First-principles data

- (2×2)-O_hcp/Ru(0001) at θ_O = 0.25, Cl atom (bonded to Si) of intact adsorbed SiMe2Cl2, coverage 0.99 per nm²: r²SCAN+rVV10 (remark: at best metastable, as a reacted form is lower) bond length Cl-Si 2.06 Å, height above the adsorbate-free surface's top heavy atom 4.6 Å
- HfO$_2$($\bar{1}$11) (monoclinic, hydroxylated, 2.3 terminal OH nm⁻² + 2.3 bridging OH nm⁻²), Cl atom (in Cl5Si2; bonded to Si, and to Hf of the surface; one of 2 alike) of the adsorbed product of the step O-H* + Si2Cl6 → O-Si(SiCl3)Cl2* + HCl (SiCl3 = trichlorosilyl), coverage 0.76 per nm²: r²SCAN+rVV10 (remark: the product may have lower forms) bond length Cl-Si 2.22 Å, bond length Cl-Hf (to the surface) 2.70 Å, height above the adsorbate-free surface's top heavy atom 0.8 Å
- bare NiSi(010), in the setting Pnma, whose b is the shortest axis, Cl atom (in CH3Cl2Si; bonded to Si, and to Ni of the surface) of reacted SiMeCl3 (split into CH3Cl2Si (on Ni and Si) and Cl (on Si)), coverage 0.89 per nm²: r²SCAN+rVV10 (remark: the thin slab distorts; the surface is metastable, as it has a lower form; other products may be lower) bond length Cl-Si 2.15 Å, bond length Cl-Ni (to the surface) 2.43 Å, height above the adsorbate-free surface's top heavy atom 2.5 Å
- bare Ir(111) slab, Cl atom (in Cl3Si; bonded to Si; one of 2 alike) of reacted SiCl4 (split into Cl3Si (on Ir) and Cl (on Ir)), coverage 0.98 per nm²: r²SCAN+rVV10 (remark: other products may be lower) bond length Cl-Si 2.06 Å, height above the adsorbate-free surface's top heavy atom 3.4 Å
- dried a-SiO$_2$ with strained, exposed Si atoms and 1.4 free OH groups per nm², Cl atom (bonded to Si of the surface) of reacted SiCl4 (split into Cl3Si (on O) and Cl (on Si)), coverage 0.69 per nm²: r²SCAN+rVV10 (remark: one small patch, and a learned potential made the glass; the surface is metastable, as it has a lower form; other products may be lower) bond length Cl-Si (to the surface) 2.03 Å, height above the adsorbate-free surface's top heavy atom 0.3 Å
- non-crystalline Si$_3$N$_4$ functionalized with NH$_2$ at 4.3 groups/nm² and NH at 4.3 groups/nm², Cl atom (bonded to Si; accepting an H bond from N) of intact adsorbed SiH2Cl2, coverage 0.86 per nm²: r²SCAN+rVV10 (remark: one small patch, and a learned potential made the glass; the surface is metastable, as it has a lower form) bond length Cl-Si 2.22 Å, hydrogen-bond length from H to its acceptor (accepted from N) 2.46 Å, height above the adsorbate-free surface's top heavy atom 1.1 Å
- Si(100)-(2×1), with one F on each dimer atom, Cl atom (bonded to Si of the surface) of reacted ZrCl4 (split into Cl3FZr (with F from the slab, on F) and Cl (on Si)), coverage 0.85 per nm²: r²SCAN+rVV10 (remark: other products may be lower) bond length Cl-Si (to the surface) 2.05 Å, height above the adsorbate-free surface's top heavy atom 0.4 Å
- Mo(110), with half a layer of O in threefold hollows (2×1), Cl atom (in C3H7Cl2Si; bonded to Si; one of 2 alike) of reacted Si(nPr)Cl3 (split into C3H7Cl2Si (on O) and Cl (on Mo)), coverage 0.89 per nm²: r²SCAN+rVV10 (remark: other products may be lower) bond length Cl-Si 2.04 Å, height above the adsorbate-free surface's top heavy atom 2.7 Å